Simulation summary

Q: What does diffusion Monte Carlo on cohesion (with LDA's fixed nodes) give for trigonal MgBeSiC₂ in No. 156?
A: The E_coh (DMC) is 5.10 eV atom⁻¹.

Q: What does diffusion Monte Carlo on cohesion (with LDA's fixed nodes) give for MgBe2P2 in P-3m1?
A: The E_coh (DMC) is 3.53 eV atom⁻¹.